{"compound": "Cu(111) (clean surface)", "system": "surface Cu atom (bonded to 9 Cu, and to Al of the adsorbate; level with the adsorbate-free surface's top heavy atom; Cu-Cu 2.48 to 2.53 Å, Cu-adsorbate Al 2.52 Å; one of 2 alike) beside the adsorbed product of the step AlMe3 → AlMe2* + Me*, adsorbate coverage of 1.14 per nm²", "method": "r2SCAN on r2SCAN+rVV10 geometries", "remark": "the product may have lower forms", "Q_Bader of Cu (ground state) [e]": -0.33, "Bader charge on Cu in the core-hole state, including the charge of the hole [e]": 0.17, "range of initial-state Cu 2p3/2 core-level shifts among like atoms (max − min) [eV]": 0.06}